DFT results

* cubic Be13P6Si2 in #217: diffusion Monte Carlo on cohesion (with LDA's fixed nodes) cohesive energy by diffusion Monte Carlo 3.57 eV per atom
* hexagonal magnesium boron nitride: diffusion Monte Carlo on cohesion (with LDA's fixed nodes) cohesive energy by diffusion Monte Carlo 4.65 eV per atom
* antiperovskite Mg3NSb: diffusion Monte Carlo on cohesion (with LDA's fixed nodes) cohesive energy by diffusion Monte Carlo 3.12 eV per atom
* orthorhombic aluminum antimonate (AlSbO4) in #65: diffusion Monte Carlo on cohesion (with LDA's fixed nodes) cohesive energy by diffusion Monte Carlo 5.29 eV per atom
* orthorhombic chlorine trifluoride (ClF3) in #62: diffusion Monte Carlo on cohesion (with LDA's fixed nodes) cohesive energy by diffusion Monte Carlo 1.44 eV per atom
* orthorhombic CaO2P2Si2 in #43: diffusion Monte Carlo on cohesion (with LDA's fixed nodes) cohesive energy by diffusion Monte Carlo 5.07 eV per atom
* orthorhombic ClPSi3 in #31: diffusion Monte Carlo on cohesion (with LDA's fixed nodes) cohesive energy by diffusion Monte Carlo 4.13 eV per atom
* rhombohedral barium hexafluorosilicate (BaSiF6) in #166: diffusion Monte Carlo on cohesion (with LDA's fixed nodes) cohesive energy by diffusion Monte Carlo 5.35 eV per atom
* Al2ZrO5 in Cmcm: diffusion Monte Carlo on cohesion (with LDA's fixed nodes) cohesive energy by diffusion Monte Carlo 6.76 eV per atom
* rhombohedral Be4CCaN2 in #166: diffusion Monte Carlo on cohesion (with LDA's fixed nodes) cohesive energy by diffusion Monte Carlo 4.90 eV per atom
* trigonal B2I12Mg3 in #147: diffusion Monte Carlo on cohesion (with LDA's fixed nodes) cohesive energy by diffusion Monte Carlo 2.69 eV per atom
* B8 magnesium telluride: diffusion Monte Carlo on cohesion (with LDA's fixed nodes) cohesive energy by diffusion Monte Carlo 3.01 eV per atom [observed: MgTe (phase not stated): cohesive energy 2.86 eV per atom (heats of formation)]